r²SCAN run on monoclinic hafnium(IV) oxide, complex of interstitial H and a Hf monovacancy, N↑ − N↓ equivalent to 1 μB at q = -2 and 0 μB at q = -3 (remark: one charge is never the lowest (negative U); the host also self-traps holes; such energies were too low in their lab check) finished: vertical excitation energy from the VBM to the defect level, initial charge state -2 = 2.37 eV